## NiHf2N2 (P-3m1)
DFT-r2SCAN results
volume: 14 Å³/atom